Computed values

1. YNiAuIn [F-43m]: r2SCAN meta-GGA density of states at the Fermi energy including spin-orbit interaction 0.56 per eV per atom
2. LiTi₄S₈ (lithium titanium sulfide) [C2/m, no. 12]: r2SCAN meta-GGA average volume per atom 19.3 Å3/atom
3. SrPd₂Ge (strontium palladium germanide) [Pmmn, no. 59]: r2SCAN meta-GGA Bader volume averaged over Sr sites 20.1 Å3, Bader volume averaged over Pd sites 23.1 Å3, Bader volume averaged over Ge sites 21.2 Å3
4. C₁₀H₁₃NO₄ [P-1, no. 2]: HSE06 hybrid DFT computed minimum direct energy gap 3.68 eV, computed fundamental gap including spin–orbit effects 3.65 eV
5. LaAg₄Zn₈ intermetallic [I4/mmm, no. 139]: r2SCAN meta-GGA enthalpy of formation -0.11 eV/atom
6. C₄H₄Li₂O₆ (dilithium tartrate) [P2₁/c, no. 14]: r2SCAN+rVV10 enthalpy of formation -1.18 eV/atom
7. PuTi2O6 [C2/m]: r2SCAN+U NN Ti–O separation 1.86 angstrom, NN Pu–O separation 2.26 angstrom
8. K2TlCuCl4 [Cmcm]: r2SCAN+rVV10 3p orbital population per K atom (occupied states) 6.0, occupied K 3p band centre relative to the VBM -13.08 eV, 6s orbital population per Tl atom (occupied states) 1.9, occupied Tl 6s band centre relative to the VBM -4.74 eV, 6p orbital population per Tl atom (occupied states) 0.7, 3d orbital population per Cu atom (occupied states) 9.9